Simulation summary

Calculations on the reaction SiH3Cl(g) → SiH3* + Cl* (dissociative adsorption) at neighbouring atoms of two dimers in one row (bare Si and bare Si) on otherwise H-covered Si(001)-2×1 (2.36 nm² cell) with rev-vdW-DF2//r2SCAN+rVV10 (remark: r2SCAN+rVV10 missed its lab check on barriers) yield an activation energy with respect to the adsorbed reactant of 0.05 eV, a TS energy vs. separated reactants of -0.28 eV, a backward reaction barrier of 2.28 eV and an overall reaction barrier, maximum energy rise from any state to a subsequent state of 0.05 eV.
With r2SCAN+rVV10, we obtain for the reaction pyrrole → NC4H4* + H* (by N-H scission, opening one of the surface's Si-O bonds) on amorphous SiO<sub>2</sub> surface with an OH density of 4.1 nm⁻² (simulation cell cross-section 1.45 nm²) (remark: this method missed its lab check on barriers; one patch of a glass that a learned potential made; the adsorbed and transition states count from slightly different forms of the surface; the slab has a lower form) an energy barrier with respect to the adsorbed state of 2.20 eV.